First-principles data

1. Li3Co2O5 [P-1]: r2SCAN+U magnetic moment per atom 0.00 μ_B/atom
2. cubic perovskite caesium calcium chloride [Pm-3m]: GGA-PBE magnetic moment per atom 0.00 μ_B/atom
3. K5NaS3 [Imm2]: HSEsol magnetic moment per atom 0.00 μ_B/atom
4. HgPtS2 [C2/m]: r2SCAN+rVV10 magnetic moment per atom 0.00 μ_B/atom
5. HfPt2ZnSb2 [I-42d]: r2SCAN meta-GGA magnetic moment per atom 0.00 μ_B/atom
6. strontium digermanide [P6/mmm]: GGA-PBE magnetic moment per atom 0.00 μ_B/atom
7. Ni8Ga [I4/mmm]: GGA-PBE magnetic moment per atom 0.38 μ_B/atom
8. Pd3Pb2S2 [R-3m]: GGA-PBEsol magnetic moment per atom 0.00 μ_B/atom